DFT results

Formula  Symmetry  System  Theory  Remark  Result
SiF₄ adsorbate on a tetragonal WSi₂(112) slab with Si termination and a pre-existing Si adlayer of 14.5 atoms/nm²  -  in-plane cell area 1.24 nm²  r2SCAN+rVV10//rev-vdW-DF2  the same calculation in rev-vdW-DF2 missed its lab check on clean surfaces; an adsorbed state may be short-lived; the search may have missed a lower arrangement of the layer  adsorption energy, with more negative values meaning stronger binding -0.30 eV; adsorption energy penalty vs. the clean surface (positive = weaker binding) -0.04 eV
rutile GeO2  P42/mnm  Cd on Ge's site, charge 0, spin 1, about D2h symmetry, nucleus: Ge with 6 O at 1.87 to 1.89 Å, 3.46 Å from the atom with the most spin, mean of 4 alike  HSE06  -  ⁷³Ge NQCC (eQV_zz/h) 14.0 MHz; asymmetry parameter η 0.05; ∫(ρ↑ − ρ↓) dV over the atom's Voronoi cell -0.002 electrons; Ns↑ − Ns↓ in the atom's PAW sphere -0.002 electrons; integrated p spin density inside the atomic PAW sphere -0.002 electrons; d-orbital spin population in the atom's PAW sphere 0.001 electrons
dissociation of adsorbed PF into adsorbed F and P on Rh(100)  -  -  harmonic transition-state theory on optB88-vdW//rev-vdW-DF2  the same calculation in rev-vdW-DF2 missed its lab check on barriers  decadic logarithm of the forward rate coefficient in s⁻¹ at 200 °C -0.9; decadic logarithm of the forward rate coefficient in s⁻¹ at 300 °C 1.6; decadic logarithm of the forward rate coefficient in s⁻¹ at 400 °C 3.3; log₁₀(k_−1/s⁻¹), reverse step, per site with θ = 1 for each reacting adsorbate, T = 300 °C 4.5
vitreous LaAlO₃  -  one Ar atom  transition-state theory on PBE0-D3(BJ) on r2SCAN+rVV10 geometries  not checked against measurements; a learned potential made the glass; uncertain by an order of magnitude or more; a real film may be far more permeable; in some cells one of the path's saddles is unconfirmed, so the barrier may be too low  decadic logarithm of the gas permeability coefficient in mol/(m s Pa), low-concentration limit, 25 °C, median of 5 model cells -71.9; decadic logarithm of the gas permeability coefficient in mol/(m s Pa), low-concentration limit, 200 °C, median of 5 model cells -50.7; decadic logarithm of the gas permeability coefficient in mol/(m s Pa), low-concentration limit, 400 °C, median of 5 model cells -39.9